Task: estimate the r2SCAN+rVV10 result for a free-standing (011) film of 12 cation layers cut from polar orthorhombic (Pca21) Hf0.5Zr0.5O2 (polar axis c, Hf and Zr in alternate planes, bare, faces named by its polarization as cut) (remark: not checked against measurements; the film left that phase as it relaxed, and what it became depends on the search).
Answer: excess stress per surface in the direction of the 5.25 Å cell edge (positive values tensile) -6.06 N/m, excess stress per surface transverse to the 5.25 Å cell edge (positive values tensile) 11.77 N/m and unsigned excess shear stress τ per film face along the cell's 5.25 Å side 0.25 N/m